{"formula": "marcasite-type RuN2", "case": "+1.5% axial strain in the [001] direction", "xc": "DFT (PBEsol)", "cell volume per atom [Å^3/atom]": 8.9}